Ag2 As4 Si1 Zn3 (No. 51) by r2SCAN+rVV10 -> volume 20.1 Å³ per atom
LiBe4In4Al5Si6N20 (Pc) by G0W0@r2SCAN, before the exciton -> calculated band gap by G0W0, before the exciton 4.98 eV
Ge1 S4 (No. 81) by r2SCAN+rVV10 -> density 2.91 g/cm³, energy above competing phases 125 meV/atom, cohesive energy 3.39 eV/atom
Bi₂O₃ (bismuth oxide) (No. 146) by r²SCAN -> electronic permittivity by r2SCAN 5.03
Sb2 Se5 Si1 (No. 36) by r2SCAN+rVV10 -> density 4.53 g/cm³, energy above competing phases 117 meV/atom, cohesive energy 3.24 eV/atom
barium monoferrite (BaFe₂S₄) (No. 87) by r²SCAN -> formation energy -1.16 eV per atom
B5 C1 Si1 (No. 8) by a learned potential, on a structure that the potential relaxed and DFT didn't -> volume by a learned potential, on a structure that it relaxed and DFT didn't 8.40 Å³ per atom, formation energy by a learned potential, on a structure that it relaxed and DFT didn't -0.028 eV per atom, energy above rivals by a learned potential, on a structure that it relaxed and DFT didn't 86 meV per atom
Ba2 Mo2 N4 Sn1 (No. 63) by r²SCAN -> calculated band gap 0.00 eV
θ-TaN (P-6m2), along: 0 0 1 by r²SCAN -> ideal tensile strength along c 120.8 GPa, tensile strain at the peak stress 32 %
Mn2HSBr (I4mm) by HSE -> calculated band gap 1.98 eV
Ag2 O4 Y1 (No. 15) by r²SCAN -> lead of the best altermagnetic order over the best other -2.9 meV per magnetic atom
Co2 F2 Mg1 O10 Si4 (No. 1) by r2SCAN+U+rVV10 -> calculated least direct gap 3.67 eV